Calculated properties

Calculations on MnNi5Cu6 (space group Immm, #71) (under 9 GPa) with r2SCAN yield a net magnetization of 0.5 μB/atom.
Calculations on ZnCuAl4O8 (space group F-43m) with AM05 yield a net magnetization of 0.1 μB/atom.
With optPBE-vdW, we obtain for Fe9Co2Pt (space group P4/mmm, #123) a net magnetization of 2.2 μB/atom.
Calculations on Rb2TiH5 (space group P4/mmm) with PBEsol yield a net magnetization of 0.1 μB/atom.
Calculations on Y6Fe4AgAu (space group I4/mmm, #139) with GAM yield a net magnetization of 0.7 μB/atom.
Calculations on Sc4ZrTaCo6 (space group I4/mmm, #139) with HSE06 yield a net magnetization of 0.3 μB/atom.
Calculations on Sb2CrO2S3 (space group I4/mmm) (spins alternating (101) planes) with PBEsol yield a net magnetization of 0.0 μB/atom.
Calculations on Pd4CoIr7 (space group C2, #5) with rev-vdW-DF2 yield a net magnetization of 0.2 μB/atom.
With HSE06, we obtain for VPt2S6 (space group R-3, #148) (spins antiparallel between neighbouring (10-11) planes) a net magnetization of 0.0 μB/atom.
Calculations on LiSmSe2 (space group R-3m, #166) with r²SCAN+SOC yield a net magnetization of 1.2 μB/atom.
With rSCAN, we obtain for Cu2MnSiS3Se (space group Cm, #8) a net magnetization of 0.6 μB/atom.
Calculations on copper manganite (CuMn2O4) (space group Fd-3m, #227) (↑↑↓↓) with SOGGA11 yield a net magnetization of 0.0 μB/atom.
Calculations on ZrVSi2O7 (space group C2) (spins ferromagnetic) with mBEEF yield a net magnetization of 0.3 μB/atom.
With rVV10, we obtain for Mo2ZrSnS8 (space group Amm2, #38) a net magnetization of 0.0 μB/atom.
Calculations on MgV2TaO6 (space group R3, #146) with r2SCAN yield a net magnetization of 0.5 μB/atom.
With PBEsol, we obtain for Mo4MnGaSe8 (space group F-43m, #216) (-1% isotropic strain within the (111) plane) a net magnetization of 0.3 μB/atom.
Calculations on TiMnCo4Sn2 (space group P4/nmm, #129) with v2-sregTM yield a net magnetization of 0.9 μB/atom.
Calculations on K2BaIrO4 (space group I-4m2, #119) (+1% isotropic strain within the (001) plane) with M06-SX yield a net magnetization of 0.0 μB/atom.
Calculations on CrFe5Si2 (space group I4/mmm) (on the lattice of CrFe5Al2) with PBEsol (remark: doubtful) yield a net magnetization of 0.4 μB/atom.
With r2SCAN, we obtain for PdCrO4 (space group Cmmm, #65) (UUD spin structure) a net magnetization of 0.1 μB/atom.
Calculations on FeCo2Pt3 (space group Cm) with optPBE-vdW yield a net magnetization of 1.2 μB/atom.
Calculations on MgMnSe2 (space group P-4m2, #115) with PBEsol+SOC yield a net magnetization of 1.2 μB/atom.
With LDA+U, we obtain for Ba2FeTaO6 (space group Fm-3m) (spins 120° spiral) a net magnetization of 0.0 μB/atom.
With HSE06, we obtain for Co3Al2Se6 (space group R3) (spins 120° order) a net magnetization of 0.0 μB/atom.